1. VNiGe (P63mc): PBEsol+DMFT largest persistent d-electron local moment in the paramagnet 0.796 μ_B, maximum instantaneous local moment of a d shell 2.043 μ_B
2. PdAl$_2$ (Fm$\bar{3}$m), Mo substituting for Al (MoAl), 1/32 substitution: MS1 (remark: doubtful: it includes the strain energy of another functional's geometry) substitution energy 2.82 eV
3. NbW6Mo (P4/mmm), Sc substituting for Nb, 1 in 4: r²SCAN+SOC (remark: doubtful: it includes the strain energy of another functional's geometry) substitution energy 0.79 eV
4. CePtSi(100) surface (I4$_1$md), film thickness 4.1 Å: GGA-PBEsol γ$_{surf}$ 1.58 J/m^2
5. Au4Cu3In (C2/m), neutral Cu-on-Au antisite, 32-atom cell, from the pure elements: PET-OMAD-S (machine-learned potential) formation energy 0.22 eV
6. Mo2ReSe6 (Cm): r²SCAN+D3(BJ) volume per atom 20.4 Å³/atom
7. hafnium monoboride(001) surface (Cmcm), film thickness 11.2 Å: TASK density of states within about 0.2 eV of the Fermi energy 0.436 states/eV per atom
8. TiFeCuAl(110) surface (F$\bar{4}$3m), film thickness 16.6 Å: EAM (force field) γ$_{surf}$ 1.45 J/m^2
9. TaMoO4 (I41md): r²SCAN+D3(BJ)-ATM ΔH$_f$ -2.50 eV atom⁻¹
10. Hf$_5$NbN$_6$ (R32), Ti substituting for Hf (TiHf) (site 2 of 2), 1/20 substitution: PBEsol+DMFT largest persistent d-electron local moment in the paramagnet 0.086 μ_B, maximum instantaneous local moment of a d shell 1.592 μ_B
11. Au$_5$Ag$_6$Zn(001) surface (Immm), film thickness 12.0 Å: HSE (remark: doubtful: it includes the strain energy of another functional's geometry) γ$_{surf}$ 0.87 J/m^2
12. Al$_2$SiS (I$\bar{4}$2d), Se substituting for S (SeS), 6.25% Se doping: HSE calculated widest gap in the density of states around E$_F$ 1.744 eV, calculated E$_{LUMO}$ − E$_{HOMO}$ 1.744 eV
13. MnFe$_4$Ni(010) surface (Amm2), film thickness 4.2 Å: PET-OMat-S (machine-learned potential) γ$_{surf}$ 2.40 J/m^2
14. pentavanadium trisilicide (P6$_3$/mcm), As substituting for Si (As$_{Si}$), 1/12 substitution: r²SCAN+rVV10 density of states within about 0.4 eV of the Fermi energy 0.715 states/eV per atom, degree of spin polarisation around E$_F$ 7.75 %, net magnetic moment of the simulation cell (spin only) 7.727 μ_B, highest spin moment of any atom 0.882 μ_B
15. K$_2$AlH$_5$ (P4/mmm), neutral Cu interstitial (Cu$_{i}$), 32-atom simulation cell, with respect to the elemental phases: r²SCAN+D3(BJ) formation energy 2.35 eV
16. barium zincate (Cmcm): MS1 ΔH$_f$ -2.10 eV atom⁻¹